Calculated properties

a (110)-oriented TaWMo₂ surface (P4/mmm, #123) (4.5 Å thin film) was studied in r²SCAN, where its surface energy equals 3.11 J/m2. a (112̄0)-oriented CsCaSbBr₆ surface (P312, #149) (14.7 Å thin film) was studied in r²SCAN, where its surface energy equals 0.15 J/m2.